First-principles data

orthorhombic TaCoIrPt (space group Pmmm) | r2SCAN+SOC | magnetocrystalline anisotropy coefficient: 2.70 MJ/m³ | magnetocrystalline anisotropy (MCA): 0.96 meV per magnetic atom
monoclinic Fe₃CoGa (space group Cm) | r2SCAN+SOC | magnetocrystalline anisotropy coefficient: 0.22 MJ/m³ | magnetocrystalline anisotropy (MCA): 0.021 meV per magnetic atom | anisotropy field: 0.30 T | hardness parameter κ: 0.28 | theoretical maximum energy product: 370 kJ/m³ | spin magnetization μ₀M: 1.85 T